We ran DFT-PBE on GeSi3 [P3m1] and found that its frequency of the lowest Γ-point optical mode (negative values denote imaginary frequencies) is 86.70 cm^-1.
When ZnMgO2 [P3m1] is calculated with DFT (LDA) (remark: doubtful), the frequency of the lowest Γ-point optical mode (negative values denote imaginary frequencies) is 126.9 cm^-1.
We ran MACE-MPA-0 (machine-learned potential) on NbTaSe5 [Cm] and found that its frequency of the lowest Γ-point optical mode (negative values denote imaginary frequencies) is -42.89 cm^-1.
We ran PET-OMat-S (machine-learned potential) on Ta2Nb2WSi5 [R-3m] and found that its frequency of the lowest Γ-point optical mode (negative values denote imaginary frequencies) is 64.15 cm^-1.
We ran PET-OMAD-S (machine-learned potential) on Sn3Si5 [C2/c] and found that its frequency of the lowest Γ-point optical mode (negative values denote imaginary frequencies) is 57.42 cm^-1.
When YSc2N3 [Immm] is calculated with PET-OMat-S (machine-learned potential), the frequency of the lowest Γ-point optical mode (negative values denote imaginary frequencies) is 144.9 cm^-1.
When zincblende zinc(II) sulfide [F-43m] (under biaxial strain of +0.5% in the (001) plane) is calculated with Stillinger-Weber (force field), the frequency of the lowest Γ-point optical mode (negative values denote imaginary frequencies) is 471.4 cm^-1.
We ran EAM (force field) on Pd5CoFe4 [P4/mmm] and found that its frequency of the lowest Γ-point optical mode (negative values denote imaginary frequencies) is 51.14 cm^-1.
When wurtzite InN [P63mc] is calculated with PET-OMat-S (machine-learned potential), the frequency of the lowest Γ-point optical mode (negative values denote imaginary frequencies) is 87.31 cm^-1.
We ran MACE-MPA-0 (machine-learned potential) on NaO [P42/mmc] and found that its frequency of the lowest Γ-point optical mode (negative values denote imaginary frequencies) is -557.4 cm^-1.
Measurements on unstrained GaN (wurtzite, P63mc) find an electronic permittivity of 5.35 (high-frequency) and a refractive index of 2.33 (visible range). We ran DFT-PBE on gallium mononitride (+1.5% biaxial strain parallel to (0001), zero out-of-plane strain) and found that its frequency of the lowest Γ-point optical mode (negative values denote imaginary frequencies) is 137.3 cm^-1, its ε∞ (isotropic average) is 6.213 and its long-wavelength index of refraction (isotropic average) is 2.493.
We ran SevenNet-0 (machine-learned potential) on CoRuGeSi [P4mm] and found that its frequency of the lowest Γ-point optical mode (negative values denote imaginary frequencies) is 54.87 cm^-1.
We ran DFT-PBE on C15 LaNi2 [Fd-3m] (-4.5% biaxial strain in the (001) plane, other dimensions held) and found that its frequency of the lowest Γ-point optical mode (negative values denote imaginary frequencies) is 112.1 cm^-1.
When NbCrCN [R3m] is calculated with PET-OMat-S (machine-learned potential), the frequency of the lowest Γ-point optical mode (negative values denote imaginary frequencies) is 171.0 cm^-1.
We ran DFT (r2SCAN) on a 2D slab of In2SeS and found that its frequency of the lowest Γ-point optical mode (negative values denote imaginary frequencies) is 41.31 cm^-1.
We ran DFT-PBE on Mo3Ti [Cmmm] and found that its frequency of the lowest Γ-point optical mode (negative values denote imaginary frequencies) is 107.4 cm^-1.
We ran MACE-MPA-0 (machine-learned potential) on a 2D slab of tungsten(IV) sulfide (+1.5% equibiaxial in-plane strain) and found that its frequency of the lowest Γ-point optical mode (negative values denote imaginary frequencies) is 255.0 cm^-1.
When AlSc3N4 [C2/m] (under biaxial strain of -2.4% in the (001) plane) is calculated with DFT (r2SCAN), the frequency of the lowest Γ-point optical mode (negative values denote imaginary frequencies) is 154.0 cm^-1.
When a sheet of GaHO2 is calculated with DFT-PBE, the frequency of the lowest Γ-point optical mode (negative values denote imaginary frequencies) is 64.70 cm^-1.
We ran PET-MAD-S 1.6+D3(BJ) (machine-learned potential) on aluminium thiophosphate [P-42c] (+3% biaxial strain parallel to (001), zero out-of-plane strain) and found that its frequency of the lowest Γ-point optical mode (negative values denote imaginary frequencies) is 52.63 cm^-1.
When CrTiC2 [R-3m] (uniaxial [0001] strain of -3.6%) is calculated with DFT-PBE, the frequency of the lowest Γ-point optical mode (negative values denote imaginary frequencies) is 182.4 cm^-1.
We ran DFT-PBEsol on YLaH6O6 [P-6] (keeping the YInH6O6 lattice) and found that its frequency of the lowest Γ-point optical mode (negative values denote imaginary frequencies) is -262.6 cm^-1, its ε∞ (isotropic average) is 3.605, its long-wavelength index of refraction (isotropic average) is 1.899 and its birefringence n∥ − n⊥ relative to the optic axis is 0.061.
When hexagonal-diamond germanium (uniaxial [11-20] strain of +1%) is calculated with SCAN, the frequency of the lowest Γ-point optical mode (negative values denote imaginary frequencies) is 53.61 cm^-1.
When TiSi2C2Sn [P3m1] is calculated with SevenNet-l3i5 (machine-learned potential), the frequency of the lowest Γ-point optical mode (negative values denote imaginary frequencies) is 44.12 cm^-1.
When a 2D slab of lead monoselenide is calculated with PET-OMAD-S (machine-learned potential), the frequency of the lowest Γ-point optical mode (negative values denote imaginary frequencies) is 34.15 cm^-1.
We ran PET-MAD-S 1.6 (machine-learned potential) on Na6CSe [P-6m2] and found that its frequency of the lowest Γ-point optical mode (negative values denote imaginary frequencies) is -132.8 cm^-1.
When MoW2Si6 [C2/m] (under biaxial strain of -1% in the (010) plane) is calculated with MACE-MPA-0 (machine-learned potential), the frequency of the lowest Γ-point optical mode (negative values denote imaginary frequencies) is 120.1 cm^-1.
When Ti4Fe2O [C2/m] is calculated with DFT-PBE (remark: doubtful), the frequency of the lowest Γ-point optical mode (negative values denote imaginary frequencies) is 158.6 cm^-1.
We ran PET-MAD-S 1.6 (machine-learned potential) on a sheet of GaS and found that its frequency of the lowest Γ-point optical mode (negative values denote imaginary frequencies) is 71.19 cm^-1.
We ran SevenNet-l3i5 (machine-learned potential) on hcp zinc metal [P6_3/mmc] (under biaxial strain of +1.5% in the (11-20) plane) and found that its frequency of the lowest Γ-point optical mode (negative values denote imaginary frequencies) is 50.33 cm^-1.
When NiPdSi2 [P4mm] is calculated with DFT-PBEsol, the frequency of the lowest Γ-point optical mode (negative values denote imaginary frequencies) is 152.9 cm^-1.
We ran DFT-PBEsol on Zn2SeTe [P-4m2] and found that its frequency of the lowest Γ-point optical mode (negative values denote imaginary frequencies) is 58.55 cm^-1.